First-principles data

Calculations on Eu3Sb5O12 (space group I-43m, #217) with HSE06 hybrid DFT yield a theoretical minimum direct band gap of 2.30 eV. With r2SCAN meta-GGA, we obtain for Sr4Au5Zn2 (space group P2/m) a volume-normalized absorption cross section of a small nanosphere in water (400–700 nm) of 26 μm²/μm³ and a volume-normalized absorption cross section of a small nanosphere in water (700–1350 nm) of 9.7 μm²/μm³.